Calculated properties

Al3Sc in Pm-3m, free-standing 3.06 nm thick (100) film, 15 atomic layers, both faces Al-terminated, 300 K, current along [010], by projection on atomic spheres
functional: r2SCAN
proportion of conductance from surface states in the ballistic limit (weight within 5 Å of the surface exceeding 75%): 1 %

WC (tungsten carbide) in #187, isolated 2.98 nm thick (0001) slab, 21 atomic layers, both faces W-terminated, 300 K, current along [11-20], by projection on atomic spheres
functional: r2SCAN
proportion of conductance from surface states in the ballistic limit (weight within 5 Å of the surface exceeding 75%): 35 %

TiN (titanium nitride) in #225, isolated 2.96 nm thick (100) slab, 14 atomic layers, 300 K, current along [011], by projection on atomic spheres
functional: r2SCAN
proportion of conductance from surface states in the ballistic limit (weight within 5 Å of the surface exceeding 75%): 1 %

Ru in #194, isolated 2.99 nm thick (0001) slab, 14 atomic layers, with 7.9 O atoms/nm² adsorbed in an ordered layer on the top face, 300 K, current along [11-20], by projection on atomic spheres
functional: r2SCAN
remark: a slightly lower magnetic state may exist
proportion of conductance from surface states in the ballistic limit (weight within 5 Å of the surface exceeding 75%): 3 %

NiSi in Pnma, free-standing 3.06 nm thick (001) film, 44 atomic layers, both faces Si-terminated and cut 0.59 Å above the next Ni layer, 300 K, current along [010], by projection on atomic spheres
functional: r2SCAN
remark: a slightly lower magnetic state may exist
proportion of conductance from surface states in the ballistic limit (weight within 5 Å of the surface exceeding 75%): 7 %

MoSi2 (molybdenum silicide) in #139, isolated 2.96 nm thick (101) slab, 30 atomic layers, both faces Si-terminated and cut 0.99 Å above the next Mo layer, 300 K, current along [010], by projection on atomic spheres
functional: r2SCAN
proportion of conductance from surface states in the ballistic limit (weight within 5 Å of the surface exceeding 75%): 64 %

CoAl intermetallic in #221, isolated 2.96 nm thick (100) slab, 21 atomic layers, both faces Al-terminated, 300 K, current along [010], by projection on atomic spheres
functional: PBEsol
proportion of conductance from surface states in the ballistic limit (weight within 5 Å of the surface exceeding 75%): 22 %

NiAl in Pm-3m, free-standing 3.04 nm thick (110) film, 15 atomic layers, with 8.6 H atoms/nm² adsorbed in an ordered layer on the top face, 300 K, current along [001], by projection on atomic spheres
functional: r2SCAN
proportion of conductance from surface states in the ballistic limit (weight within 5 Å of the surface exceeding 75%): 3 %

PtAl intermetallic in #198, isolated 2.93 nm thick (100) slab, 24 atomic layers, both faces Al/Pt-terminated and cut 0.92 Å above the next Al/Pt layer, 300 K, current along the more conductive in-plane <100> axis, by projection on atomic spheres
functional: r2SCAN
proportion of conductance from surface states in the ballistic limit (weight within 5 Å of the surface exceeding 75%): 43 %

Al in #225, isolated 2.99 nm thick (100) slab, 15 atomic layers, 300 K, current along [011], by projection on atomic spheres
functional: r2SCAN
proportion of conductance from surface states in the ballistic limit (weight within 5 Å of the surface exceeding 75%): 0.0 %

Os in #194, isolated 4.1 nm thick (0001) slab, 19 atomic layers, 300 K, current along [11-20], by projection on atomic spheres
functional: r2SCAN
remark: a lower magnetic state may have been missed
proportion of conductance from surface states in the ballistic limit (weight within 5 Å of the surface exceeding 75%): 6 %